DFT results

* TiNi3As4 (P-3m1), substitutional Hf impurity at the Ti site, sublattice concentration 1/4: DFT (PBE) mean density of states in a window of roughly ±0.4 eV centred on EF 0.502 states/eV per atom
* MnNiP (P-62m), substitutional C impurity at the P site (next to 6 Mn and 3 Ni), sublattice concentration 1/9: DFT (PBEsol) mean density of states in a window of roughly ±0.4 eV centred on EF 0.636 states/eV per atom, spin polarisation of the electronic states near the Fermi level -39.24 %, net magnetic moment of the simulation cell (spin only) 20.6 μ_B, maximum local spin moment 2.182 μ_B
* YCI, N substituting for C in a sheet, 25% N: DFT-LDA mean density of states in a window of roughly ±0.4 eV centred on EF 0.180 states/eV per atom
* BaTi2As2O (P4/mmm): DFT (PBE) mean density of states in a window of roughly ±0.4 eV centred on EF 0.599 states/eV per atom
* Cu3Sn (P6_3/mmc), substitutional Au impurity at the Cu site, sublattice concentration 1/18: DFT-LDA mean density of states in a window of roughly ±0.4 eV centred on EF 0.253 states/eV per atom
* HfTa2Nb2C5 (Cm), neutral C vacancy (site 5 of 5), 30-atom cell: DFT (PBE) mean density of states in a window of roughly ±0.4 eV centred on EF 0.342 states/eV per atom
* HfNbC2 (Pmmm), substitutional Ti impurity at the Hf site, biaxial ε∥ = +0.8% in (100) ({110} in cubic indices), 1/8 substitution: r2SCAN meta-GGA mean density of states in a window of roughly ±0.4 eV centred on EF 0.268 states/eV per atom
* W2GeSi3 (Cm): r2SCAN meta-GGA mean density of states in a window of roughly ±0.4 eV centred on EF 0.124 states/eV per atom
* A15 niobium-three-tin: r2SCAN meta-GGA (remark: doubtful) mean density of states in a window of roughly ±0.4 eV centred on EF 0.994 states/eV per atom
* WVSi4 (P-1): DFT (PBE) mean density of states in a window of roughly ±0.4 eV centred on EF 0.316 states/eV per atom
* Ca3La3Pb2 (R-3m), neutral vacancy on the La sublattice, simulation box of 32 atoms: PBE+D3 mean density of states in a window of roughly ±0.4 eV centred on EF 0.841 states/eV per atom
* NbWS4 (P-6m2), substitutional N impurity at the S site (next to 3 W), sublattice concentration 1/16: r²SCAN+rVV10 mean density of states in a window of roughly ±0.4 eV centred on EF 0.389 states/eV per atom
* Ta2Nb3CN4 (P3m1), substitutional O impurity at the C site, sublattice concentration 1/4: DFT (PBE) (remark: doubtful) mean density of states in a window of roughly ±0.4 eV centred on EF 0.209 states/eV per atom
* TiHf2NbO8 (C2/m), substitutional F impurity at the O site (next to 2 Hf and 1 Nb), F doping level: 12.5%: DFT-LDA (remark: doubtful: the average over energy may be far from the value at the Fermi level itself, and can even change the other way) mean density of states in a window of roughly ±0.4 eV centred on EF 0.363 states/eV per atom
* rock-salt indium mononitride, neutral vacancy on the In sublattice, simulation box of 32 atoms: WC (remark: doubtful) mean density of states in a window of roughly ±0.4 eV centred on EF 0.388 states/eV per atom
* PdNiGe2 (Pmn2_1): DFT (PBEsol) mean density of states in a window of roughly ±0.4 eV centred on EF 0.309 states/eV per atom